Formula & Space group & Theory & Result \\
\hline
VF5 & P212121 & r2SCAN+rVV10 & mean phonon frequency (V) 388 cm-1; mean phonon frequency (F) 333 cm-1 \\
Au2 F8 Sn1 & P$\bar{1}$, #2 & r2SCAN+rVV10 & mean phonon frequency (Au) 135 cm-1; mean phonon frequency (Sn) 208 cm-1; mean phonon frequency (F) 314 cm-1 \\
Ba2 O6 W1 Y1 & C2/m, #12 & r2SCAN+U & mean phonon frequency (Ba) 94 cm-1; mean phonon frequency (Y) 210 cm-1; mean phonon frequency (W) 187 cm-1; mean phonon frequency (O) 366 cm-1 \\
LiBaBi & P63/mmc & r2SCAN+rVV10 & mean phonon frequency (Li) 281 cm-1; mean phonon frequency (Ba) 74 cm-1; mean phonon frequency (Bi) 64 cm-1 \\
As2 Hf3 Ni4 Sb2 & I$\bar{4}$2m, #121 & r²SCAN & mean phonon frequency (Hf) 133 cm-1; mean phonon frequency (Ni) 201 cm-1; mean phonon frequency (Sb) 159 cm-1; mean phonon frequency (As) 167 cm-1 \\
ordered GaSb$_{0.125}$As$_{0.875}$ & F$\bar{4}$3m, #216 & r²SCAN & mean phonon frequency (Ga) 173 cm-1; mean phonon frequency (Sb) 145 cm-1; mean phonon frequency (As) 183 cm-1 \\
LaNiSb & F-43m & r²SCAN & mean phonon frequency (La) 123 cm-1; mean phonon frequency (Ni) 99 cm-1; mean phonon frequency (Sb) 120 cm-1 \\
hexagonal LiZnSb & - & r²SCAN & mean phonon frequency (Li) 205 cm-1; mean phonon frequency (Zn) 133 cm-1; mean phonon frequency (Sb) 115 cm-1 \\
As2 Ba1 Mg1 Sr1 & Cmc2$_1$, #36 & r2SCAN+rVV10 & mean phonon frequency (Ba) 81 cm-1; mean phonon frequency (Sr) 119 cm-1; mean phonon frequency (Mg) 229 cm-1; mean phonon frequency (As) 134 cm-1 \\
B1 Ca2 F1 N2 & Pnma, #62 & r²SCAN & mean phonon frequency (Ca) 214 cm-1; mean phonon frequency (B) 791 cm-1; mean phonon frequency (N) 518 cm-1; mean phonon frequency (F) 250 cm-1 \\
Ni2 P4 Zr9 & P4/mbm, #127 & r²SCAN & mean phonon frequency (Zr) 160 cm-1; mean phonon frequency (Ni) 174 cm-1; mean phonon frequency (P) 291 cm-1 \\
Sr$_4$Al$_6$O$_{12}$Te sodalite & - & r²SCAN & mean phonon frequency (Sr) 119 cm-1; mean phonon frequency (Al) 503 cm-1; mean phonon frequency (O) 468 cm-1; mean phonon frequency (Te) 68 cm-1 \\